First-principles data

Calculations on lanthanum zinc titanate (La2ZnTiO6) (#148) with HSE06 yield an enthalpy of formation of -3.16 eV/atom.

With PBEsol, we obtain for ordered Mg0.2Zn0.8Se0.2Te0.8 (#160) an effective mass of electrons of 0.12 m_0.